amorphous InGaZnO4, O atom (bonded to 1 In, 2 Ga and 1 Zn; 2.75 Å from the defect) at interstitial H (charge -1; as H on metal; nearest metals Ga at 1.7 Å, Zn at 1.7 Å, Ga at 3.0 Å, In at 3.3 Å and Ga at 3.4 Å) by HSE06 on r2SCAN geometries (remark: such values missed their lab check; a learned potential made the glass; the structure isn't a minimum in HSE06; usually not the lowest form at this charge) => ¹⁷O quadrupole coupling C_Q (eQV_zz/h) -3.23 MHz
alpha-quartz silicon(IV) oxide in P3221, #154, P_O, charge 0, spin 1/2, about C1 symmetry, nucleus: Si with 3 O at 1.61 to 1.62 Å and 1 P at 2.17 Å, 2.17 Å from the atom with the most spin, mean of 2 alike by r2SCAN on HSE06 geometries (remark: the isotropic part lacks core polarization) => isotropic ²⁹Si hyperfine parameter A_iso 31.2 MHz, axial spin-dipolar term b of the ²⁹Si A-tensor (A∥ = a_iso + 2b) -1.07 MHz
hydroxylated (-111) face of monoclinic-phase HfO2 with singly coordinated OH at 2.3 nm⁻² and bridging OH at 2.3 nm⁻², band of the O-H stretch of hydrogen-bonded OH bonded to two Hf (3 modes per cell) at the reacting site before the step O-H* + HfI4 → O-HfI3* + HI, 1.3 nm² cell by PBEsol (remark: not checked against measurements) => infrared intensity per cell for polarization perpendicular to the surface 140 km/mol
Mo((CH3)3CN)2Cl2 adsorbed on Mo(110) by detailed balance with unit sticking on r2SCAN+rVV10//rev-vdW-DF2 (remark: the same calculation in rev-vdW-DF2 missed its lab check on binding energies; some starts fell apart, so it may be short-lived) => base-10 logarithm of the desorption rate constant in s⁻¹ at 200 °C -45.2, base-10 logarithm of the desorption rate constant in s⁻¹ at 300 °C -33.8, base-10 logarithm of the desorption rate constant in s⁻¹ at 400 °C -25.9
beta-Si3N4 in P63/m, Au on Si's site, net spin 0 μB at charge -1 and 1 μB at charge -2, in a metastable form at charge -2 by HSE06 (remark: the spin is unsure; such values missed their lab check) => PL band width W(0 K) for electron capture by the -1 state 0.49 eV, spectral width of the emission at T = 0 K (h⁺ capture, initial q = -2) 0.48 eV